## yttrium iron arsenide (YFe4As2) in P4_2/mnm
DFT-r2SCAN results
Y magnetic moment: -0.14 μ_B
Fe magnetic moment: 2.79 μ_B

## thallium yttrium scandium selenide (Tl3YSc2Se6) in C2/m
r²SCAN+rVV10 results
ΔE(VB1–VB2): 0.98 eV

## Pu3Br3F5 in P-62m
DFT-HSE06 results
theoretical band gap: 0.00 eV

## SnP2O6 in Cc
DFT-r2SCAN results
NN P–O separation: 1.48 Å
NN Sn–O separation: 2.15 Å

## Nd2(XeF2)5(AsF6)6 in C2/m
r²SCAN+rVV10 results
m_e* (DOS): 6.2 m_0
N_c at 300 K: 3.9e+20 per cm³
energy offset of the second conduction band from the first: 0.21 eV
m_h*: 26 m_0
valence-band density-of-states effective mass: 9.4 m_0
hole effective density of states (Nv) at 300 K: 7.2e+20 per cm³

## Ni2SiP in Pmmn
DFT-r2SCAN results
theoretical band gap: 0.00 eV

## lanthanum magnesium germanide (La4Mg7Ge6) in C2/m
DFT-r2SCAN results
bulk modulus B: 61 GPa

## calcium bismuth oxide (CaBi2O6) in P4_2/mnm
DFT-r2SCAN results
bulk modulus B: 126 GPa